First-principles data

Sb2Se3 [No. 62] (-0.75% uniaxial strain along [010]) was studied in PBE+D3(BJ), where its largest Sb–ligand distance in the first coordination shell equals 3.107 Å and its strain averaged over the two transverse directions equals 0.252 %.